Simulation summary

YCo2Si2 [I4/mmm], averaged over orientations, single crystal with fully diffuse surfaces by r²SCAN with spin–orbit coupling + a Boltzmann size-effect model (remark: not checked against measurements; its bulk resistivity comes from a calculation that missed its lab check) => electrical resistivity at T = 295 K for a square cross-section interconnect line with 5 nm width 45.5 μΩ cm, electrical resistivity at T = 295 K for a square cross-section interconnect line with 10 nm width 29.5 μΩ cm, electrical resistivity at T = 295 K for a square cross-section interconnect line with 20 nm width 21.3 μΩ cm, electrical resistivity at T = 295 K for a square cross-section interconnect line with 50 nm width 16.5 μΩ cm
Ru2Si [#62], (101) top surface, current along [010], single crystal with fully diffuse surfaces by r²SCAN + a Boltzmann size-effect model (remark: not checked against measurements; its bulk resistivity comes from a calculation that missed its lab check) => electrical resistivity at T = 295 K for a square cross-section interconnect line with 5 nm width 40.5 μΩ cm, electrical resistivity at T = 295 K for a square cross-section interconnect line with 10 nm width 33.1 μΩ cm, electrical resistivity at T = 295 K for a square cross-section interconnect line with 20 nm width 29.4 μΩ cm
L12 MgAg3, (110) top surface, current in that plane and perpendicular to [001], single crystal with fully diffuse surfaces by r²SCAN + a Boltzmann size-effect model (remark: not checked against measurements; its bulk resistivity comes from a calculation that missed its lab check) => electrical resistivity at T = 295 K for a square cross-section interconnect line with 5 nm width 17.2 μΩ cm, electrical resistivity at T = 295 K for a square cross-section interconnect line with 10 nm width 10.4 μΩ cm, electrical resistivity at T = 295 K for a square cross-section interconnect line with 20 nm width 6.81 μΩ cm
B2 RhZn, averaged over orientations, single crystal with fully diffuse surfaces by r²SCAN + a Boltzmann size-effect model (remark: not checked against measurements; its bulk resistivity comes from a calculation that missed its lab check) => electrical resistivity at T = 295 K for a square cross-section interconnect line with 5 nm width 18.7 μΩ cm, electrical resistivity at T = 295 K for a square cross-section interconnect line with 10 nm width 11.6 μΩ cm, electrical resistivity at T = 295 K for a square cross-section interconnect line with 20 nm width 7.97 μΩ cm, electrical resistivity at T = 295 K for a square cross-section interconnect line with 50 nm width 5.78 μΩ cm